Calculated properties

harmonic transition-state theory on rev-vdW-DF2 run on the reaction RhCl(PF3)2* → RhCl(PF3)* + PF3* on Rh(211) precovered with 11.2 B per nm², 1.78 nm² cell (remark: this method missed its lab check on clean surfaces' barriers; the surface itself rearranges; a bond is so stretched that an adsorbate may be little more than its pieces; it may split as it lands; may be too fast, as any rise to the separated fragments isn't counted) finished: log10 of the rate constant of the forward reaction in s⁻¹ at 200 °C = 11.5, log10 of the rate constant of the forward reaction in s⁻¹ at 300 °C = 11.6, log10 of the rate constant of the forward reaction in s⁻¹ at 400 °C = 11.7
harmonic transition-state theory on optB88-vdW//rev-vdW-DF2 run on the reaction IrF5* → IrF4* + F* on Ir(100) (remark: the same calculation in rev-vdW-DF2 missed its lab check on barriers) finished: log10 of the rate constant of the forward reaction in s⁻¹ at 200 °C = 9.5, log10 of the rate constant of the forward reaction in s⁻¹ at 300 °C = 10.1, log10 of the rate constant of the forward reaction in s⁻¹ at 400 °C = 10.6, log10 kb (s⁻¹ per site, unit coverages) at 300 °C = 5.3
harmonic transition-state theory on RPBE//rev-vdW-DF2 run on reaction Ru(Me-amd)2(CO)2* → Ru(Me-amd)2(CO)* + CO* on Ru(0001), Me-amd: N,N'-dimethylacetamidinate (remark: the barrier may be far too high, as the path may not begin at the reactant's lowest pose) finished: log10 of the rate constant of the forward reaction in s⁻¹ at 200 °C = 9.1, log10 of the rate constant of the forward reaction in s⁻¹ at 300 °C = 9.7, log10 of the rate constant of the forward reaction in s⁻¹ at 400 °C = 10.1, log10 kb (s⁻¹ per site, unit coverages) at 300 °C = 6.9, log10 of the reaction probability per gas-surface collision at 300 °C = -8.3
harmonic transition-state theory on RPBE//rev-vdW-DF2 run on reaction MoO2(acac)2* → MoO2(acac)* + acac* on Mo(321) precovered with 5.4 CH3 per nm², 1.67 nm² cell, acac: acetylacetonate (remark: the layer rearranges into a higher form than its reference, and a lower one may exist; the barrier may be far too high, as the path may not begin at the reactant's lowest pose; the search may have missed a lower arrangement of the layer; DFT didn't follow the whole path; may be too fast, as any rise to the separated fragments isn't counted) finished: log10 of the rate constant of the forward reaction in s⁻¹ at 200 °C = 1.4, log10 of the rate constant of the forward reaction in s⁻¹ at 300 °C = 3.5, log10 of the rate constant of the forward reaction in s⁻¹ at 400 °C = 4.9